- SnGa4S7 (Pc), +2% (001) biaxial strain, out-of-plane dimension fixed: r²SCAN mean distance to the nearest neighbour 2.305 Å, shortest distance from Ga to its first shell of neighbours 2.225 Å, longest distance from Ga to its first shell of neighbours 2.361 Å
- MnFe5Al6 (P4/mmm), under +3.38% shear between [110] and [001]: GGA-PBEsol mean distance to the nearest neighbour 2.434 Å, shortest distance from Al to its first shell of neighbours 2.412 Å, longest distance from Al to its first shell of neighbours 2.856 Å